Computed values

formula; symmetry; case; theory; remark; result
wurtzite zinc(II) oxide; -; point defect Li_i, defects of charge +1 at 1×10²⁰ cm⁻³, no scattering by free electrons or holes, mean over crystal directions; PBEsol (partly with r2SCAN force constants) + T-matrix and Boltzmann transport; "the same calculation in r2SCAN missed its lab check on dopants that give free carriers; the defect's scattering is probably a little low"; "phononic thermal conductivity k_ph at 200 K 56.5 W m⁻¹ K⁻¹; phononic thermal conductivity k_ph at 400 K 26.4 W m⁻¹ K⁻¹; phononic thermal conductivity k_ph at 600 K 16.5 W m⁻¹ K⁻¹"
Si (silicon); Fd-3m; ordered Zn-for-Si substitution (1 per 16 Si sites), electrically neutral F-43m cell of Si15Zn, tensile test along [111], fully relaxed apart from the imposed strain; r2SCAN; -; "strain perpendicular to both the pulling direction and [1-10] at 15% axial extension -2.6 %; strain perpendicular to both the pulling direction and [1-10] at 17.5% axial extension -2.7 %; strain perpendicular to both the pulling direction and [1-10] at 20% axial extension -2.9 %; strain perpendicular to both the pulling direction and [1-10] at 22.5% axial extension -3.0 %"
β-ZrF4 (-111) facet; -; top Zr atom (originally bonded to 6 F) carrying 1 OCH3 (the surface has 1 F fewer), surface unit cell of 1.80 nm²; r2SCAN+rVV10; -; "Bader charge of the Zr atom 2.82 e; total Bader charge of the ligands -0.50 e; outward shift of the Zr atom 0.00 Å; bond length from the Zr atom to its nearest bonded surface atom 2.03 Å; remaining back-bond count of the Zr atom to the surface 5"
fluorinated anatase TiO2(101) at an F density of 10.3 per nm²; -; reaction Ti* + 4 F* + Sn(acac)2(g) → Ti vacancy + TiF3(acac)(g) + SnF(acac)(g) at a top Ti atom (originally bonded to 4 O and 2 F), surface unit cell of 1.16 nm²; HSE06-D3(BJ)//r2SCAN+rVV10; r2SCAN+rVV10 missed its lab check on which materials etch; overall reaction energy per atom removed 3.39 eV
gaseous ZrCl(NMe2)⁻; -; doublet, anion of: chloro(dimethylamido)zirconium; PBE0-D3(BJ)//ωB97X-D3(BJ); -; electronic energy of the quartet relative to the doublet 0.18 eV
the gas-phase ion-pair formation e⁻ + Re(NH2) → Re⁺ + NH2⁻ + e⁻; -; -; B2GP-PLYP-D3(BJ)//ωB97X-D3(BJ); not checked against measurements; thermochemical reaction threshold ΔE(0 K) 9.85 eV
non-resonant production of the fragment ion pair P⁺ + OH⁻ by electron impact on gaseous P(OH); -; -; CCSD(T)//ωB97X-D3(BJ); not checked against measurements; thermochemical reaction threshold ΔE(0 K) 12.34 eV
otherwise H-covered 4H-SiC(0001) with bilayer steps; -; reaction H(g) + SiH2Cl* → SiH2* + HCl(g) (abstraction by a radical) at a surface C atom at a step's edge, a neighbouring C bears H, 2.62 nm² cell; r2SCAN+rVV10; "not checked against measurements; other bonds change too"; reaction energy ΔE, separated reactants → separated products -0.22 eV
(100) facet of HfF4; -; reaction Hf* + 4 F* + 2 HBr(g) → Hf vacancy + HfF2Br2(g) + 2 HF(g) at a top Hf atom (originally bonded to 6 F), surface unit cell of 1.52 nm²; rev-vdW-DF2//r2SCAN+rVV10; r2SCAN+rVV10 missed its lab check on which materials etch; overall reaction energy per atom removed 3.13 eV
amorphous multicomponent oxide with In, Ga and Zn cations in a mole ratio of 2:2:1; -; "O atom (bonded to 1 In, 1 Ga and 1 Zn; 2.85 Å from the defect) at interstitial H (charge -1; as H on metal; nearest metals Ga at 1.7 Å, Zn at 1.7 Å, In at 3.0 Å, Ga at 3.0 Å and In at 3.2 Å)"; r2SCAN; "such values missed their lab check; a learned potential made the glass; usually not the lowest form at this charge; includes a lasting rearrangement of the glass; the sign means little, as η is near 1"; "¹⁷O quadrupole coupling C_Q (eQV_zz/h) -4.91 MHz; EFG asymmetry parameter η 0.90"
hydrogenated amorphous silicon carbon nitride (SiCN:H) with 39 at.% H (model composition Si36N22C28H54); -; reaction Si-CH3 + H2O → Si-OH + CH4 of one molecule with one Si-CH3 bond, initial state with the molecule beside one typical 1.86 Å bond, which joins the target Si (neighbors: 2 N, 2 C) to the leaving C (neighbors: 3 H, 1 Si, angles to this bond 110°, 110° and 113°); r2SCAN+rVV10; the glass is a bond-switching model; "Bader charge on the attacked Si atom 2.97 e; Bader charge on the leaving C atom -0.76 e; Bader charge of the oxygen from the molecule -1.26 e; QTAIM charge of the transferred H atom 0.63 e"
amorphous multicomponent oxide with In, Ga and Zn cations in a mole ratio of 5:1:6; -; "O atom (neighbours Zn at 1.98 Å (which has 4 O), In at 2.07 Å (4 O), Zn at 2.09 Å (4 O), Zn at 2.13 Å (4 O); 2.54 Å from the defect) at an O vacancy (charge +2; the missing O was bonded to 2 In and 2 Zn; nearest metals In at 2.5 Å, Zn at 2.6 Å, Zn at 2.6 Å, Zn at 2.6 Å and In at 2.7 Å)"; HSE06 ΔSCF on r2SCAN geometries; "not checked against measurements; a learned potential made the glass; without the cell's charged background, about 0.2 eV higher per unit of positive charge"; XPS chemical shift ΔE_b of the O 1s level relative to its mean in the defect-free film 0.74 eV
amorphous multicomponent oxide with In, Ga and Zn cations in a mole ratio of 3:1:2; -; "O atom (bonded to 2 In and 1 Ga; 3.07 Å from the defect) at an O vacancy holding one H (charge +1; as H on metal; the missing O was bonded to 1 In, 1 Ga and 2 Zn; nearest metals Ga at 1.7 Å, In at 2.2 Å, Zn at 2.9 Å, Zn at 3.0 Å and Zn at 3.0 Å)"; r2SCAN; "not checked against measurements; a learned potential made the glass; includes a lasting rearrangement of the glass; without the cell's charged background, about 0.2 eV higher per unit of positive charge; with the core hole its sign may differ"; "initial-state oxygen 1s core-electron binding energy minus its mean value in the film without defects -0.11 eV; initial-state oxygen 1s core-electron binding energy minus that of the same atom without the defect 0.18 eV"
wurtzite-type ZnO(0001) capacitor with N-terminated TaN(111) electrodes at zero bias; -; 8 cation planes thick, rock-salt TaN strained to fit the film, abrupt single-domain model, at the interface that the polarization points toward; r2SCAN+rVV10; "not checked against measurements; an electrode reconstructed"; "surface density of contacts between the film's Zn and the electrode's N 11.1 per nm²; minimum distance between Zn in the film and N in the electrode 2.00 Å; mean interfacial bond length between film Zn and electrode N 2.00 Å"
cyclo[C(CC)CCHCHCHCH]* + O* → cyclo[C(CC)CCCHCHCH]* + OH* on Ru(10-15); -; -; harmonic transition-state theory on optB88-vdW//rev-vdW-DF2; the same calculation in rev-vdW-DF2 missed its lab check on barriers; "log₁₀(k_1/s⁻¹), forward step, per site with θ = 1 for each adsorbed reactant, T = 200 °C -5.2; log₁₀(k_1/s⁻¹), forward step, per site with θ = 1 for each adsorbed reactant, T = 300 °C -1.9; log₁₀(k_1/s⁻¹), forward step, per site with θ = 1 for each adsorbed reactant, T = 400 °C 0.4; log10 of the reverse rate coefficient in s⁻¹ per surface site at 300 °C, for unit coverages of the reacting species 1.3"
intermediate in the aqueous cleavage of the Si-N bond of Si(NH2)3-N(SiH3)2 (a cluster model of silicon nitride) by NH2O⁻; -; "3 further explicit waters, etchant at 1 mol/L, associative path; at this point: adduct"; B3LYP-D4/C-PCM; -; "Si-N bond distance (bond to the leaving group) 1.791 Å; Si–O distance to the incoming group 1.903 Å; ∠(new ligand–central atom–leaving group) 89 degrees"